First-principles data

## InGaZnO$_{4}$ (amorphous, low density, 5.53 g/cm³), O atom (bonded to 1 In, 2 Ga and 1 Zn at 1.89 to 2.21 Å), pristine structure from quench run 1
r2SCAN with semicore states results
remark: such values missed their lab check; a learned potential made the glass
¹⁷O quadrupolar coupling constant C_Q: 2.17 MHz